Calculated properties

| compound | symmetry | system | method | remark | result |
|---|---|---|---|---|---|
| amorphous InGaZnO4 of low density (4.75 g/cm³) | - | O atom (bonded to 3 In and 1 Ga; 2.99 Å from the defect) at interstitial H (charge +1; as a hydroxyl; nearest metals Zn at 2.5 Å, In at 2.6 Å, Zn at 2.6 Å, In at 2.8 Å and In at 3.0 Å) | DFT-r2SCAN | such values missed their lab check; a learned potential made the glass | NQCC C_Q for ¹⁷O -4.11 MHz; asymmetry parameter of the nuclear quadrupole interaction 0.12 |
| Si DB (three Si back bonds) with the DB atom replaced by B near the HfO2/Si(001) interface | - | d = 0.6 Å into Si, interface 1: upper Si(001)/HfO2 | HISS | one site in one model; one charge is only metastable; the same calculation in HSE06 missed its lab check | -1/-2 trap level above the silicon valence band edge 2.04 eV |
| pristine Co(0001) | - | reaction [C2H5O]* + HfCl4 → Cl* + [C2H5O]HfCl3 at a full inhibitor layer of ethanol (bound by EtOH → C2H5O* + ½ H2; 5.4 per nm²), less one molecule per cell,, supercell area 1.47 nm², p_gas = 10 Pa | transition-state theory on optB88-vdW//r2SCAN+rVV10 | not checked against measurements; other bonds change too; the reference layer relaxed to a lower form; with estimated vibrations | Arrhenius activation energy for desorption of the gaseous product at 250 °C 0.84 eV; log10(k_des/s⁻¹) of the gaseous product at 250 °C 10.1 |
| nitrided SiO2 on the (0001) and (000-1) faces of 4H-SiC | - | mean line of the regular C atoms inside the 4H-SiC in a stack | r2SCAN ΔSCF on HSE06 geometries | one small model of the interface | C 1s XPS peak position in binding energy (4H-SiC VBM at zero, calibrated to one measured peak) 281.80 eV |
| ScF3(100) at its fivefold site | - | reaction Sc* + 3 F* + 2 pyridine(g) → Sc vacancy + ScF3(py)2(g) (py = pyridine) at a top Sc atom (originally bonded to 5 F), cell area 1.62 nm² | HSE06-D3(BJ)//r2SCAN+rVV10 | not checked against measurements; the vacancy's form may be peculiar to r2SCAN+rVV10 | overall reaction energy, normalized per atom removed 3.21 eV |
| gas-phase reaction Ru(EtCp)(dmpd) + H2O → Ru(dmpd)(OH) + EtCpH | - | dmpd: 2,4-dimethylpentadienyl | PBE0-D3(BJ) | - | magnitude of the imaginary frequency at the transition state 1072 cm-1; RTS(O-H) for bond breaking 1.307 Å; RTS(Ru-C) for bond breaking 2.969 Å; d(C-H) of the forming bond in the transition state 1.296 Å; d(Ru-O) of the forming bond in the transition state 2.059 Å |
| wurtzite AlN with Mg on 12.5% of the cation sites and Si on 12.5% of the cation sites | - | stress-free, one quasi-random Al36Mg6Si6N48 cell, single domain | DFT (LDA) | the same calculation in r2SCAN+rVV10 missed its lab check | d33 6.5 pm/V; d31 -2.7 pm/V; d15 -3.4 pm/V; piezoelectric strain coefficient d33,f of a laterally clamped film, along c 4.77 pm/V |
| gaseous RuI3 | - | name: ruthenium triiodide | ωB97M-V//ωB97X-D3(BJ) | not checked against measurements; a ground state's spin is unsure | AIE 8.71 eV |
| gaseous GaH3(NCMe) | - | name: (acetonitrile)trihydridogallium | binary-encounter-Bethe (BEB) theory on Hartree-Fock orbitals with an ωB97M-V threshold | not checked against measurements | ionization rate constant Kiz for Maxwellian electrons at Te = 2 eV 3.6e-16 m³/s; ionization rate constant Kiz for Maxwellian electrons at Te = 3 eV 2.6e-15 m³/s; ionization rate constant Kiz for Maxwellian electrons at Te = 5 eV 1.5e-14 m³/s; ionization rate constant Kiz for Maxwellian electrons at Te = 10 eV 7.4e-14 m³/s |
| diamond-cubic Ge | Fd-3m | Al on Ge's site next to P on Ge's site, at the measured lattice, charge 0, atom: Al with 1 P at 2.41 Å and 3 Ge at 2.45 to 2.46 Å, part of the defect | HSE06 ΔSCF on r2SCAN geometries | such values missed their lab check, which had only other elements; one k-point can split like atoms by about 0.3 eV | Al 2p XPS chemical shift vs. Al on the Ge site (q = -1) 0.69 eV |
| Al2Ti | Cmmm | Al on Ti's site paired with one Ti vacancy, with the a axis shorter than b | r2SCAN + transition-state theory with r2SCAN vibrations | this method missed its lab check on diffusion in compounds; uses lower magnetic states in which it wasn't relaxed | log10 Dd ∥ c (defect diffusivity in cm²/s, T = 300 °C) -28.4 |
| cubic diamond (C) | - | substitutional fluorine (FC), charge +2, spin 1/2, about C3v symmetry, nucleus: F with 1 C at 1.46 Å, part of the defect, 1.95 Å from the atom with the most spin | DFT-HSE06 | - | N↑ − N↓ in the atom's Voronoi cell 0.064 electrons; local s-channel spin population (PAW-sphere projection) 0.030 electrons; local p-channel spin population (PAW-sphere projection) 0.001 electrons |
| the gas-phase dissociative electron attachment e⁻ + CrO2F → CrO2 + F⁻ | - | - | ωB97M-V//ωB97X-D3(BJ) | not checked against measurements; the double hybrid and the other functionals disagree | thermochemical threshold Eth(0 K) 1.45 eV |
| an isolated pair of neutral Al and Ta atoms | - | lowest electronic state found, spin-unrestricted | scalar-relativistic CCSD(T) | unlike r2SCAN's | 2M_S at R = 1.6 Å 0.00; 2M_S at R = 1.8 Å 0.00; 2M_S at R = 2.2 Å 4; 2M_S at R = 2.4 Å 4 |
| amorphous In-Ga-Zn-O (In:Ga:Zn = 4:1:1) | - | O atom (bonded to 2 In and 1 Ga; to 2 In, 1 Ga and 1 Zn without the defect; 2.45 Å from the defect) at an O vacancy (charge +2; the missing O was bonded to 3 In and 1 Ga; nearest metals In at 2.2 Å, In at 2.3 Å, In at 2.4 Å, Ga at 2.4 Å and In at 3.1 Å) | HSE06 on r2SCAN geometries | such values missed their lab check; a learned potential made the glass | NQCC C_Q for ¹⁷O 5.01 MHz |
| pristine Cu(111) | - | reaction Si2Cl6 → Si2Cl5* + Cl*, supercell area of 0.88 nm² | r2SCAN+rVV10 | - | dTS(Si–Cl) of the bond cleaved in the reaction 2.15 Å; minimum possible magnitude of the transition state's imaginary frequency 131 cm-1 |